When La3Ag3Bi4 [I-43d] is calculated with EV93, the hole conductivity effective mass (directional harmonic mean) is 0.440 m_e. We ran DFT (r2SCAN) on HfTi3Se8 [C2/m] and found that its ⟨d_NN⟩ (Se site, 3-fold coordination) is 2.576 angstrom. We ran DFT (PBEsol) on NaAlSe2 [I-42d] (uniaxial [110] strain of +1.6%, laterally clamped) and found that its hole conductivity effective mass (directional harmonic mean) is 0.553 m_e, its elastic strain energy is 0.953 meV/atom and its uniaxial stress (+ tensile, − compressive) is 0.744 GPa. When Y2PdMn3Sn4 [P-4m2] (in the Y2PdMn3Ga4 lattice) is calculated with hybrid DFT (HSE06), the theoretical E_gap is 0.00 eV.